DFT results

Compound  Case  Functional  Remark  q_IAO(Si) in the ground state [e]
SiO2 on (110) silicon (model 2)  Si atom (bonded to 3 O at 1.63 to 1.65 Å; 0.0 Å from the defect's centre; 3.5 Å into the amorphous SiO2 from the interface) at a Si dangling bond (backed by three O) (charge 0; spin moment 1 μB; 3.5 Å into the amorphous SiO2 from the interface) in a stack  HSE06  one small model of the interface  1.39